First-principles data

Task: estimate the SevenNet-0+D3(BJ) (machine-learned potential) result for Sr2HfSnO6 (space group #87).
Answer: minimum optical phonon frequency ω_min at the Γ point (imaginary modes negative) -80.77 1/cm

Q: What does PET-MAD-S 1.6 (machine-learned potential) give for CaZn2PAs (space group #10)?
A: The minimum optical phonon frequency ω_min at the Γ point (imaginary modes negative) is -44.16 1/cm.

Task: estimate the DFT-PBE result for cassiterite (SnO2) (+1.5% uniaxial strain along [100]).
Answer: minimum optical phonon frequency ω_min at the Γ point (imaginary modes negative) 119.3 1/cm

Task: estimate the SevenNet-l3i5 (machine-learned potential) result for AlNbO4 (space group #4).
Answer: minimum optical phonon frequency ω_min at the Γ point (imaginary modes negative) 122.4 1/cm

Task: estimate the DFT-PBE result for IrCuAl2 (space group P4/mmm) (-1% biaxial strain in the (100) plane).
Answer: minimum optical phonon frequency ω_min at the Γ point (imaginary modes negative) 116.9 1/cm

Task: estimate the MACE-MPA-0 (machine-learned potential) result for Pb2HfTiO6 (space group #99).
Answer: minimum optical phonon frequency ω_min at the Γ point (imaginary modes negative) 18.26 1/cm

Q: What does DFT-PBE give for InGaAlSb3 (space group P3m1)?
A: The minimum optical phonon frequency ω_min at the Γ point (imaginary modes negative) is 39.85 1/cm.

Experiment gives Zr0.5Ti0.5O2 (Pbcn) a refractive index of 2.2 (film, at 500 nm).
Q: What does DFT-PBE give for ordered Zr0.5Ti0.5O2 (space group #65)?
A: The minimum optical phonon frequency ω_min at the Γ point (imaginary modes negative) is -210.5 1/cm, the orientationally averaged electronic relative permittivity ε_r,∞ is 6.444 and the directionally averaged long-wavelength refractive index is 2.538.

Task: estimate the PET-MAD-S 1.6 (machine-learned potential) result for Sc5BN6 (space group #156).
Answer: minimum optical phonon frequency ω_min at the Γ point (imaginary modes negative) -325.2 1/cm

Task: estimate the PET-OMat-S (machine-learned potential) result for LiCs3BrICl2 (space group #123).
Answer: minimum optical phonon frequency ω_min at the Γ point (imaginary modes negative) -176.7 1/cm

Q: What does PET-OMat-S (machine-learned potential) give for Nb4SbAsBi2 (space group #7)?
A: The minimum optical phonon frequency ω_min at the Γ point (imaginary modes negative) is 46.04 1/cm.

Task: estimate the MACE-MPA-0 (machine-learned potential) result for L12 Ni3Fe (space group #221) (at 2.5 GPa).
Answer: minimum optical phonon frequency ω_min at the Γ point (imaginary modes negative) 200.0 1/cm

Task: estimate the PET-OMAD-S (machine-learned potential) result for Al3As2Sb (space group #8).
Answer: minimum optical phonon frequency ω_min at the Γ point (imaginary modes negative) 47.00 1/cm

Task: estimate the MACE-MPA-0 (machine-learned potential) result for Ca2TiSnO6 (space group #38).
Answer: minimum optical phonon frequency ω_min at the Γ point (imaginary modes negative) -35.32 1/cm

Q: What does Stillinger-Weber (force field) give for HgZnSTe (space group P3m1) (at 6 GPa)?
A: The minimum optical phonon frequency ω_min at the Γ point (imaginary modes negative) is 65.21 1/cm.

Q: What does PET-MAD-S 1.6 (machine-learned potential) give for MgZnO2 (space group Pmc21) (+1.6% uniaxial strain along [100], other dimensions held)?
A: The minimum optical phonon frequency ω_min at the Γ point (imaginary modes negative) is 102.3 1/cm.